{"compound": "α-cristobalite SiO2(101) with 2.4 OSiMe3 and 2.4 OH per nm²", "system": "recoil ejection of H from the surface, 1.63 nm² slab at 0 K, outermost H launched along the outward normal, 1 bond to substrate C", "method": "RPBE on r2SCAN geometries", "remark": "not checked against measurements", "neutral H removal energy at frozen geometry [eV]": 4.75}
{"compound": "Ti on Ag(100) in pseudomorphic registry", "system": "2 ML", "method": "r2SCAN+rVV10", "Φ [eV]": 4.08, "minimum first-layer–substrate Ag distance [angstrom]": 2.93, "abs(μ_spin) per atom (Hirshfeld, top layer) [μ_B]": 0.89, "εd − EF (top layer) [eV]": 1.15}
{"compound": "perovskite phase of CaHfO3", "system": "P21/m phase, (001) film, biaxial strain of -3%, a ≤ b in pseudocubic notation", "method": "PBEsol", "remark": "the same calculation in PBEsol on the r2SCAN+rVV10 structure missed its lab check", "optical dielectric constant along the a axis": 4.48, "relative permittivity at optical frequencies for E ∥ b": 4.38, "ε∞ along c": 4.53}
{"compound": "amorphous InGaZnO4 (cooled at 3 K/ps)", "system": "O atom (bonded to 1 In, 1 Ga and 1 Zn; to 1 Ga and 3 Zn without the defect; 1.67 Å from the defect) at interstitial H (charge -1; as a hydroxyl; nearest metals Ga at 2.4 Å, Zn at 2.5 Å, Ga at 2.5 Å, Zn at 2.7 Å and Zn at 2.8 Å)", "method": "HSE06 on r2SCAN geometries", "remark": "such values missed their lab check; a learned potential made the glass; it may ionize in a larger cell; metals trap two of the electrons, and in HSE06 such forms are almost never as stable as charge +1; includes a lasting rearrangement of the glass", "¹⁷O C_Q [MHz]": 3.92}
{"compound": "monoclinic β-Ga2O3 (C2/m) with 4.17% of the Ga atoms replaced by La (1.6×10²¹ cm⁻³)", "system": "ordered array of neutral impurities, 6 nearest-neighbor O, pure host's r2SCAN lattice, local symmetry Cs, spin-orbit coupling neglected", "method": "LAK on r2SCAN geometries", "remark": "not checked against measurements", "computed Eg (undoped host) [eV]": 3.243}
{"compound": "amorphous oxide with a metal composition of In:Ga:Zn = 5:1:3", "system": "O atom (bonded to 1 In and 3 Zn; 3.77 Å from the defect) at an O vacancy holding one H (charge -1; as H on metal; the missing O was bonded to 2 In, 1 Ga and 1 Zn; nearest metals Ga at 2.0 Å, In at 2.2 Å, In at 2.2 Å, Zn at 2.3 Å and In at 3.4 Å)", "method": "r2SCAN", "remark": "such values missed their lab check; a learned potential made the glass; it may ionize in a larger cell; metals trap two of the electrons, and in HSE06 such forms are almost never as stable as charge +1", "¹⁷O C_Q [MHz]": 2.95, "electric field gradient asymmetry parameter": 0.88}
{"compound": "amorphous Ga-Zn mixed oxide with a molar Ga-to-Zn ratio of 2:1", "system": "Zn atom (bonded to 4 O; 2.79 Å from the defect) at an O vacancy holding two H (charge 0; as two H on metals; the missing O was bonded to 3 Ga; nearest metals Ga at 1.9 Å, Ga at 2.0 Å, Ga at 2.4 Å, Ga at 3.3 Å and Ga at 3.4 Å)", "method": "LAK on r2SCAN geometries", "remark": "such values missed their lab check; a learned potential made the glass", "⁶⁷Zn quadrupolar coupling constant C_Q [MHz]": -13.9}
{"compound": "polar o-ZrO2 with 6.25% of the cations replaced by Ge", "system": "(001) film, εxx = εyy = 0%, single SQS cell (Zr30Ge2O64)", "method": "PBEsol", "remark": "not checked against measurements", "mean strain-clamped static permittivity, electronic plus ionic": 27.8, "static dielectric constant perpendicular to the film plane at constant strain": 31.4, "average high-frequency dielectric constant ε∞": 5.46, "εaa(0) at fixed strain, a being the long axis": 21.6, "strain-clamped static dielectric constant εbb": 30.5, "κ along the polar axis c (static, fixed strain)": 31.4}